When Nb5N6 in P63/mcm (at 300 K) is calculated with DFT (r2SCAN) (remark: metallic, and in good metals electrons carry most of the heat; the lattice part leaves out scattering by electrons, so may be too high), the κ_e (Wiedemann–Franz, 300 K) is 4.7 W/mK, the a-axis phonon thermal conductivity κ_ph is 14 W/mK, the lattice thermal conductivity κ_l in the b direction is 14 W/mK and the c-axis phonon thermal conductivity k_ph is 12 W/mK.

We ran DFT (r2SCAN) on Pd₂In in #62 (T = 300 K) (remark: metallic, and in good metals electrons carry most of the heat; the lattice part leaves out scattering by electrons, so may be too high) and found that its κ_e (Wiedemann–Franz, 300 K) is 68 W/mK, its a-axis phonon thermal conductivity κ_ph is 1.8 W/mK, its lattice thermal conductivity κ_l in the b direction is 1.8 W/mK and its c-axis phonon thermal conductivity k_ph is 2.2 W/mK.